Computed values

Calculations on an O atom (bonded to 1 In, 1 Ga and 2 Zn; 3.42 Å from the defect) at an O vacancy (charge 0; the missing O was bonded to 1 Ga and 2 Zn; nearest metals Zn at 1.6 Å, Ga at 1.7 Å, Zn at 1.8 Å, Zn at 2.7 Å and Zn at 3.3 Å) in amorphous InGaZnO4 with DFT (r2SCAN) (remark: not checked against measurements; a learned potential made the glass; with the core hole its sign may differ) yield an O 1s XPS binding energy shift (initial-state approximation) referenced to the mean of all O sites in the defect-free film of 0.77 eV and an O 1s BE shift (initial state only, same atom, defective minus pristine) of -0.12 eV.